* Ag2GeSTe2 [P3m1, No. 156]: GGA-PBEsol ΔEf -0.05 eV/atom
* Zr2Hf2CN [Cmmm, No. 65]: PET-OMAD-S (machine-learned potential) ΔEf -1.06 eV/atom
* Ba2SrCaSe4 [P2/m]: revTPSS (remark: doubtful: it includes the strain energy of another functional's geometry) ΔEf -2.15 eV/atom
* AlIn2Hf3 [P4/mmm, No. 123]: AM05 ΔEf -0.28 eV/atom
* Na2TeCl4I2 [I4/m, No. 87]: vdW-DF3-opt2 (remark: doubtful: it includes the strain energy of another functional's geometry) ΔEf -1.15 eV/atom
* ZnBeTeSe [Cc, No. 9]: SCAN (remark: doubtful: it includes the strain energy of another functional's geometry) ΔEf -0.64 eV/atom
* TiTaMg2 [P4/mmm]: r²SCAN ΔEf 0.26 eV/atom
* Zn4N2BrI [R-3m, No. 166]: PET-MAD-S 1.6 (machine-learned potential) ΔEf -0.07 eV/atom
* CuIrTa [Imm2, No. 44]: HSE ΔEf -0.42 eV/atom
* In2AuPd [Fm-3m, No. 225]: GGA-PBEsol ΔEf -0.30 eV/atom
* SnCoF6 [R-3, No. 148]: HSE ΔEf -2.60 eV/atom
* GaMo2C [P-6m2, No. 187]: GGA-PBEsol ΔEf -0.13 eV/atom
* Ga2SeTe2 [R-3m, No. 166]: r2SCAN+rVV10 (remark: doubtful: it relaxed to a cell whose proportions differ from the given one's by over 8%) ΔEf -0.27 eV/atom
* Ag2Lu [I4/mmm, No. 139]: PET-OMAD-S (machine-learned potential) ΔEf -0.32 eV/atom
* HfTiV4Mn6 [I4/mmm]: SevenNet-0 (machine-learned potential) ΔEf -0.24 eV/atom
* NiAsSe [Pmn2_1, No. 31]: TM ΔEf -0.31 eV/atom
* SnPd5 [C2/m, No. 12]: r²SCAN ΔEf -0.37 eV/atom
* PdMo4Si5 [P4/mmm, No. 123]: HSE ΔEf -0.14 eV/atom
* CrTi4C4 [I4/m, No. 87]: r²SCAN ΔEf -0.84 eV/atom
* PtMg2O4 [Pbam, No. 55]: r2SCAN+rVV10 (remark: doubtful: it includes the strain energy of another functional's geometry) ΔEf -2.05 eV/atom
* SnTiS4 [I-4, No. 82]: r²SCAN ΔEf -0.85 eV/atom
* AuAgCu10 [C2/m, No. 12]: r²SCAN ΔEf 0.02 eV/atom
* ZnCu2Ti [Fm-3m, No. 225]: revTPSS ΔEf -0.18 eV/atom
* NaAuF4 [I4/mcm]: r2SCAN+D3(BJ) ΔEf -1.92 eV/atom